First-principles data

GaAlCr2S6 in Cm, No. 8
functional: rVV10
net magnetic moment μ: 0.6 μB/atom

LiK3O2 in Ibam, No. 72
functional: GGA-PBEsol
remark: without LO-TO splitting
highest Γ-point phonon frequency: 589 cm-1

Sc7ZrAs4 in I-42m, No. 121
functional: WC
density of states within about 0.4 eV of the Fermi energy: 0.783 states/eV per atom

Ru5MoSi4 in P4/mmm, No. 123
functional: AM05
remark: doubtful
density of states within about 0.2 eV of the Fermi energy: 0.264 states/eV per atom

AlIn3PAs3 in Pmm2, No. 25, pressure: 2 GPa
functional: GGA-PBEsol
mean atomic volume: 25 A^3/atom

Y3MgCa2Te3Se3 in Cm, No. 8
functional: MACE-MPA-0 (machine-learned potential)
Hill-averaged shear modulus GH: 26.61 GPa
VRH Young's modulus: 67.72 GPa
highest zone-center phonon frequency of the computed cell: 179.9 cm-1
ΔH_mix relative to CaYTeSe (R3m) and MgYTeSe (R3m): 5.571 meV/atom
Poisson's ratio (Voigt–Reuss–Hill average): 0.272
isotropic aggregate VP: 4.093 km/s

AgAlB4 in P6/mmm
functional: DFT-LDA
density of states within about 0.2 eV of the Fermi energy: 0.150 states/eV per atom

Cu2Ag in Immm, No. 71
functional: MS1
mean atomic volume: 13 A^3/atom

ZrYB4 in P6/mmm, No. 191
functional: RPA@r²SCAN
E_form: -0.9 eV atom⁻¹

AlGa2InP4 in I-4, No. 82
functional: PET-OMAD-S (machine-learned potential)
C44: 49.91 GPa
Poisson's ratio (Voigt–Reuss–Hill average): 0.284
estimated Vickers hardness (empirical correlation): 5.792 GPa
isotropic aggregate VP: 5.687 km/s
vt (polycrystal): 3.125 km/s
Debye characteristic temperature from elastic data: 373.5 K

InS in Pnnm, +1% biaxial strain in the (001) plane, other dimensions held
functional: r²SCAN
total (electronic + ionic) dielectric constant: 14

CuPdTiHf in P4mm, No. 99
functional: mBEEF
E_form: -0.4 eV atom⁻¹

Al3NP2 in P-4m2, No. 115, uniaxial strain ε = +3% along [001]
functional: r²SCANh
mean atomic volume: 17 A^3/atom

NiRh2Zn3 in P4/mmm
functional: r²SCAN
density of states within about 0.2 eV of the Fermi energy: 0.430 states/eV per atom
unscreened plasma energy averaged over polarisation directions: 5.560 eV
in-plane Drude plasma frequency: 5.891 eV
intraband plasma energy for polarisation parallel to the c axis: 4.831 eV
product of resistivity and electron mean free path, averaged over directions: 10.23 10⁻¹⁶ Ω m²
product of resistivity and electron mean free path in the ab plane: 9.062 10⁻¹⁶ Ω m²

KC2N2Br in C2/m, No. 12
functional: GGA-PBEsol
lowest optical phonon frequency at Γ (imaginary shown as negative): -97.79 cm-1
relative permittivity εr (electronic contribution, averaged over directions): 2.406
static refractive index n(0) averaged over directions: 1.551

Ga2Rh in I4/mcm, No. 140
functional: MS-B86bl
E_form: -0.5 eV atom⁻¹